A gain peak (mostly the rock of CH3 bonded to N; the lower in wavenumber of 2 such) in the infrared difference spectrum (after less before, reacting groups only, field normal to the surface, 20 cm-1 line width) of the step Si-H* + Hf(NEtMe)4 → Si-Hf(NEtMe)3* + HNEtMe on Si(111), with one H on each top Si atom (1.2 nm² cell) was studied in r2SCAN+rVV10 (remark: the product may have lower forms), where its harmonic wavenumber equals 1118 1/cm.
Within RPBE-D3//r2SCAN+rVV10, SiH3Cl adsorbed on the α-quartz SiO2 (0001) surface (9.7 geminal silanols nm⁻²) (adsorbed as the whole molecule, 0.70 per square nanometre) (remark: the same calculation in r2SCAN+rVV10 missed its lab check) is found to have an electronic adsorption energy ΔE_ads, exothermic negative of -0.25 eV.
Within rev-vdW-DF2//r2SCAN+rVV10, the reaction SiH2(g) + CH3* → CH2(SiH3)* (insertion in a surface bond) at a surface C atom at a step's edge on otherwise H-passivated 4H-SiC(0001) surface with bilayer-high steps (H bonded to a neighbouring C, A = 2.62 nm² per cell) (remark: not checked against measurements) is found to have an Ea (relative to the adsorbed state) of 1.04 eV and a reverse activation barrier Ea(rev) of 2.53 eV.
The reaction Ru(tmm)(CO)3 → Ru(tmm)(CO)2* + CO (Ru(tmm)(CO)3 = tricarbonyl(trimethylenemethane)ruthenium) at a full inhibitor layer of acetylacetone (enol) (bound by Hacac + OH* → C5H7O2* + H2O; 3.6 per nm²), less one molecule per cell, on amorphous Al2O3 with 7.2 OH per nm² (1.11 nm² cell) was studied in r2SCAN+rVV10 (remark: not checked against measurements; an unconfirmed saddle; one patch of a glass that a learned potential made; the slab has a lower form), where its ETS relative to the separated reactants equals 1.69 eV, its activation energy Ea referenced to the adsorbed state equals 2.15 eV and its shift of the transition-state energy by the inhibitor, inhibited less uninhibited surface, each at its best site equals 0.90 eV.
Within PBEsol on r2SCAN+rVV10 geometries, a freestanding (100)-oriented ZrO2 thin film 6 cation layers thick, cut from the ferroelectric orthorhombic Pca2_1 phase (polar c axis, -3% in-plane biaxial strain, unpassivated) (remark: not checked against measurements) is found to have a surface energy σ (mean of both faces, relative to the equally strained crystal) of 1.5 J m⁻², an energy with respect to strain-free monoclinic bulk (P21/c) of 496.3 meV per cation, a bulk energy change from the unstrained monoclinic (P21/c) phase to the parent crystal at the slab's strain of 113.2 meV per cation and an absolute vacuum-level difference between the two surfaces of 0.00 eV.
Within HSE06 on r2SCAN geometries, an O atom (bonded to 2 In and 2 Ga; 3.05 Å from the defect) at interstitial H (charge -1; as H on metal; nearest metals In at 1.7 Å, Ga at 3.1 Å, Ga at 3.5 Å, Zn at 3.7 Å and Ga at 3.7 Å) in low-density a-InGaZnO4 (ρ = 5.24 g/cm³) (remark: such values missed their lab check; a learned potential made the glass; usually not the lowest form at this charge) is found to have a ¹⁷O C_Q of -2.73 MHz.
A vacancy–oxygen defect pair (VN–ON) in sinoite (Si2N2O) (charge -1, spin 1/2, about C1 symmetry, nucleus: O with 2 Si at 1.63 to 1.65 Å, part of the defect, 2.59 Å from the atom with the most spin) was studied in HSE06 hybrid DFT, where its integrated p spin density inside the atomic PAW sphere equals 0.007 electrons.
Within r2SCAN-D4//ωB97X-D3(BJ), the gas-phase dissociative electron attachment e⁻ + ZrH(NHMe)3 → ZrH(NHMe)2⁻ + NHMe (remark: not checked against measurements) is found to have a minimum energy thermochemically required for the reaction at 0 K of 3.75 eV.
The reaction Ru(chd)(CO)3 → Ru(chd)(CO)2* + CO* (Ru(chd)(CO)3 = tricarbonyl(1,3-cyclohexadiene)ruthenium) at a full inhibitor layer of butanethiol (bound by BuSH → C4H9S* + ½ H2; 5.6 per nm²) on clean TiN(100) (A = 1.78 nm², P = 10 Pa) was studied in transition-state theory on optB88-vdW//r2SCAN+rVV10 (remark: not checked against measurements; from a constrained structure, not a true saddle; its electronic state is in doubt; the final products' energy is unknown; the reference layer relaxed to a lower form; with estimated vibrations), where its common logarithm of the net per-site reaction rate in s⁻¹ at 150 °C, competition from other reactions ignored equals -78.4, its common logarithm of the net per-site reaction rate in s⁻¹ at 250 °C, competition from other reactions ignored equals -64.0 and its common logarithm of the net per-site reaction rate in s⁻¹ at 350 °C, competition from other reactions ignored equals -54.1.
the gas-phase dissociative electron attachment e⁻ + AsMe2(NHMe) → AsMe2⁻ + NHMe was studied in PBE0-D3(BJ)//ωB97X-D3(BJ) (remark: not checked against measurements), where its minimum energy thermochemically required for the reaction at 0 K equals 1.99 eV.
a freestanding (101)-oriented tetragonal HfO2 (P42/nmc) thin film with a thickness of 3 cation layers (orientation given in the axes of a 3.6 × 3.6 × 5.2 Å cell, both faces clean) was studied in r2SCAN+rVV10 (remark: not checked against measurements; the k-mesh can miss a band edge), where its Eea relative to the bulk conduction-band edge (mean of both sides) equals 2.52 eV.
H3PO4 attack on an In(OH)F(H2O)-OIn(OH)2(H2O) cluster representing In2O3 with In–O bond rupture in aqueous medium (1 M etchant, 3 more waters treated explicitly, bond from the metal to the incoming group forms first) was studied in PBE0-D3(BJ)/SMD//B3LYP-D4 (remark: this method missed its lab check; the change with temperature is unreliable; the metal has fewer neighbors than in many solids, so may react far more easily than its film; the metal may hold too few waters; ωB97M-V's barriers on metals are below measured ones; forms with a further bridge, which can be much lower, were left out), where its lg(k/s⁻¹) per bond from Eyring theory at 80 °C and c(etchant) = 1 mol/L equals 7.1 and its lg(k/s⁻¹) per bond from Eyring theory at 160 °C and c(etchant) = 1 mol/L equals 8.1.